Boltzmann equation in r2SCAN run on chalcopyrite BeSiN₂ [I4̄2d, #122], temperature: 300 finished: Tr(κL)/3 (r2SCAN, T = 300 K) = 179.4 W/(m·K), r2SCAN BTE phonon thermal conductivity κph in the direction of poorest heat conduction at room temperature = 166.56 W/(m·K), max/min LTC anisotropy at room temperature (DFT-r2SCAN + BTE) = 1.23, average relative linewidth ⟨Γ/ω⟩ at room temperature from the r2SCAN phonon Boltzmann equation = 0.15 %, r2SCAN BTE coherent share of κ_lat at room temperature = 0.35 %